{"compound": "MgCd3HgSe5", "space_group": "R3m", "method": "HSE06", "calculated min. direct gap [eV]": 1.102}
{"compound": "RbMg4Sb3", "space_group": "P4/mmm", "method": "HSE03", "calculated min. direct gap [eV]": 1.400}
{"compound": "YVO4", "space_group": "P2/c", "system": "keeping the InVO4 lattice", "method": "r2SCAN", "calculated min. direct gap [eV]": 2.499, "measured": "unstrained YVO4 (I41/amd): band gap = 3.5 eV"}
{"compound": "KAlSiO4", "space_group": "I-4", "method": "SCAN+rVV10", "calculated min. direct gap [eV]": 5.233}
{"compound": "GeSi2", "space_group": "I4_1/amd", "system": "+2.4% biaxial strain in (001), no Poisson relaxation", "method": "r2SCAN", "calculated min. direct gap [eV]": 0.494}
{"compound": "BaHfN2O8", "space_group": "C2/m", "method": "HSE06", "calculated min. direct gap [eV]": 5.197}
{"compound": "Li4CuNBrCl", "space_group": "Imm2", "method": "HSE06", "calculated min. direct gap [eV]": 2.513}
{"compound": "In2HfN2", "space_group": "R-3m", "method": "M06-SX", "calculated min. direct gap [eV]": 0.460}